Compound & Symmetry & System & Functional & Remark & Result \\
\hline
the gas-phase dissociative ionization e⁻ + Mo(tBu)Cl5 → Mo(tBu)Cl4⁺ (as loosely held pieces) + Cl + 2 e⁻ & - & - & B2GP-PLYP-D3(BJ)//ωB97X-D3(BJ) & not checked against measurements; the neutral has a lower form & thermochemical threshold E$_{th}$(0 K) 8.84 eV \\
diamond cubic Si & Fd-3m & Ge on Si's site next to interstitial Co, charge +1, spin 1, about C2v symmetry, nucleus: Si with 3 Si at 2.35 to 2.39 Å, 1 Ge at 2.43 Å and 1 Co at 2.44 Å, 2.44 Å from the atom with the most spin, mean of 2 alike & r²SCAN on HSE06 geometries & the isotropic part lacks core polarization & isotropic HFCC of ²⁹Si -11.4 MHz; anisotropic ²⁹Si hyperfine constant b (A∥ = a + 2b) 1.66 MHz \\
conversion of [BF$_{2}$(OH)(H$_{2}$O)] to [BF$_{3}$(H$_{2}$O)] in water with uptake of HF and release of H$_{2}$O & - & - & ωB97M-V/SMD//B3LYP-D4 with 12 explicit outer waters & not checked against measurements, and ωB97M-V/SMD's mean absolute error on binding constants is 1.8 log units & logarithm of the equilibrium constant (log_10 K) at 25 °C 2.8; Δ$_{r}$G° at 25 °C -16.0 kJ mol⁻¹ \\
Ir(111) with 3.9 Br per nm² on its terrace & - & etch step *IrBr2 + *Br → IrBr3(g) (the Ir is an adatom, and takes Br from the terrace), 1.02 nm² cell & RPBE//r²SCAN+rVV10 & not checked against measurements; a higher saddle may lie on the way; the saddle may be that of another motion & activation energy E$_{a}$ 0.12 eV; transition-state energy relative to the adsorbed products 0.09 eV \\
the reaction Ti(NH2)(HI)I2* → Ti(NH2)I2* + HI* on N/Ti-terminated TiN(100) & - & - & harmonic transition-state theory on rev-vdW-DF2 & this method missed its lab check on barriers; a bond is so stretched that an adsorbate may be little more than its pieces; the path may not begin at the reactant's pose & log10 of the forward rate constant in s⁻¹ at 200 °C 10.9; log10 of the forward rate constant in s⁻¹ at 300 °C 11.1; log10 of the forward rate constant in s⁻¹ at 400 °C 11.3 \\
Ga-substituted wurtzite Al$_{0.67}$Sc$_{0.33}$N (16.7% cation-site substitution) & - & (0001) film at +2% biaxial strain, one quasi-random Al24Sc16Ga8N48 cell & DFT-PBEsol & the same calculation in r2SCAN+rVV10 missed its lab check & kt2 (electromechanical coupling) 32.7 % \\
gas-phase dissociative electron attachment e⁻ + SiMe3(nBu) → SiMe2(nBu)⁻ + CH3 & - & - & PBE0-D3(BJ)//ωB97X-D3(BJ) & not checked against measurements & thermochemical threshold E$_{th}$(0 K) 3.00 eV \\
c-boron nitride & - & substitutional zirconium impurity at the boron site, charge +1, no free-carrier scattering, 1e20 defects/cm³ & PBEsol (partly with r²SCAN force constants) + T-matrix and Boltzmann transport & the same calculation in r2SCAN missed its lab check on dopants that give free carriers; the defect's scattering is probably a little low; from a small supercell, whose images affect the defect strongly & lattice thermal conductivity at 300 K with defect scattering from force-constant changes only 309 W/m·K \\
hydrogen-covered Si(001)-(2×1) surface, apart from the reaction site, with one gallium atom in the nearest equivalent top-layer site that has no bond to the reaction site & - & reaction Cl* + H* → HCl(g) (recombinative desorption) at the two atoms of one dimer (Si-Cl and Si-H), no H on Ga, 2.36 nm² cell & r²SCAN+rVV10 & the saddle may be that of another motion & R(Cl-H) in the transition-state geometry, new bond 1.28 Å; TS bond length of the Si–H bond that is cleaved 4.03 Å; TS bond length of the Si–Cl bond that is cleaved 3.15 Å; lower bound on the size of the imaginary frequency along the reaction coordinate at the TS 106 cm⁻¹ \\
amorphous InZnO_x (In/Zn = 1/3) & - & In atom (neighbours O at 2.11, 2.15, 2.16, 2.16 and 2.26 Å; nearest metal Zn at 3.06 Å; 4.22 Å from the defect) at interstitial H (charge 0; as H on metal; nearest metals Zn at 1.8 Å, Zn at 1.8 Å, Zn at 2.4 Å, Zn at 3.0 Å and Zn at 3.1 Å) & HSE06 on r²SCAN geometries & a learned potential made the glass; the structure isn't a minimum in HSE06; this form is never the stable one in HSE06 & s-like net spin within the atom's PAW radius -0.002 electrons; atomic p spin population (PAW sphere) 0.000 electrons; d spin density integrated over the atom's PAW sphere 0.001 electrons \\
clean p(2×2)-reconstructed Ge(100) surface with asymmetric dimers & - & reaction SiCl4 → SiCl3* + Cl*, 1.28 nm² cell & rev-vdW-DF2//r²SCAN+rVV10 & not checked against measurements & reaction energy to the adsorbed products, relative to the separated reactants -1.43 eV \\
amorphous form of InGaZnO$_{4}$ & - & O atom (neighbours Ga at 1.98 Å (which has 5 O), Zn at 2.01 Å (3 O), In at 2.23 Å (6 O), In at 2.23 Å (6 O); 3.23 Å from the defect) at an O vacancy (charge +1; the missing O was bonded to 1 Ga and 3 Zn; nearest metals Zn at 1.8 Å, Zn at 1.9 Å, Zn at 2.6 Å, Ga at 3.0 Å and In at 3.4 Å) & HSE06 on r²SCAN geometries & a learned potential made the glass; this form is never the stable one in HSE06 & s-like net spin within the atom's PAW radius 0.003 electrons; atomic p spin population (PAW sphere) 0.031 electrons \\
alpha-alumina & No. 167 & substitutional carbon impurity at the aluminum site, charge -1, atom: O with 1 C at 1.50 Å and 3 Al at 1.94 to 2.12 Å, 1.5 Å from the defect & r²SCAN ΔSCF & such values missed their lab check & ΔBE(O 1s) vs. defect-free bulk 0.46 eV; initial-state O 1s binding-energy shift with respect to the pristine crystal 0.91 eV; core-hole screening component of the oxygen 1s XPS chemical shift vs. the defect-free crystal -0.45 eV \\
Ta((CH3)3CN)(N(CH3)2)(NH3) adsorbed on N-terminated ε-TaN(10-11) & - & - & optB88-vdW//rev-vdW-DF2 & the same calculation in rev-vdW-DF2 missed its lab check & E$_{f}$ (vs. Ta(s), CH$_{4}$(g), NH$_{3}$(g), H$_{2}$(g)) -0.05 eV \\
monoclinic HfO$_{2}$(-111) hydroxylated to 2.3 bridged and 2.3 terminal OH groups/nm² & - & C atom (in C2H5S; bonded to 2 H, C and S) of the adsorbed product of the step OH* + EtSH → SEt* + H2O, coverage 0.76 per nm² & r²SCAN+rVV10 & the product may have lower forms & internuclear distance of the carbon-hydrogen bond 1.09 Å; bond distance R(C–C) 1.52 Å; internuclear distance of the carbon-sulfur bond 1.83 Å; vertical distance above the highest heavy atom of the adsorbate-free surface 1.3 Å \\
W (110), bare & - & reaction [C2H6N]* + HfI4 → I* + [C2H6N]HfI3 at a full inhibitor layer of bis(dimethylamino)dimethylsilane (bound by SiMe2(NMe2)2 → SiC4H12N* + C2H6N*; 1.3 per nm²), 1.48 nm² cell & r²SCAN+rVV10 & an unconfirmed saddle & reacting Hf–N bond distance at the saddle point 3.13 Å; reacting Hf–I bond distance at the saddle point 2.84 Å; reacting I–W bond distance at the saddle point 4.43 Å \\